Simulation summary

Crystal & Space group & Case & Method & Remark & Result \\
\hline
SnSi$_{2}$ & #10 & aluminum replacing silicon ($\mathrm{Al_{Si}}$) (site 2 of 4), 1/16 substitution & r2SCAN+D3(BJ)-ATM & - & computed occupied-unoccupied gap 0.000 eV \\
ScBiO$_{4}$(001) & #13 & 5.3 Å slab & DFT-HSE06 & - & electron affinity (EA) 5.72 eV \\
AcPtI & - & neutral I-on-Pt antisite in a sheet, 24-atom cell, from the pure elements & DFT-HSE06 & doubtful: it includes the strain energy of another functional's geometry & formation energy 1.19 eV \\
Hg$_{2}$SiTe$_{4}$ & #121 & - & DFT-PBEsol & - & electron effective mass m* 0.09 m_0 \\
Nb4CoAs & P4/mcc & neutral Co-on-Nb antisite, 24-atom cell & DFT-PBEsol & - & D(E) averaged from about 0.4 eV below to about 0.4 eV above E$_{F}$ 0.871 states/eV per atom \\
TiGeO$_{4}$ & #12 & - & DFT-HSE06 & - & length of lattice vector a 10.04 Å; unit cell dimension b 3.752 Å; c lattice constant 7.435 Å; calculated density 4.717 g/cc; average nearest-neighbor distance ⟨d$_{NN}$⟩ 1.890 Å; β angle of the conventional unit cell 111.9 deg \\
Cu$_{5}$Ge & #65 & - & DFT-r2SCAN & - & D(E) averaged from about 0.4 eV below to about 0.4 eV above E$_{F}$ 0.309 states/eV per atom \\
Ti$_{4}$MnSe$_{8}$ & #119 & neutral hydrogen in an interstitial position ($\mathrm{H_{i}}$), 26 atoms per supercell, pure elements as reference & DFT-PBEsol & - & formation energy 0.24 eV \\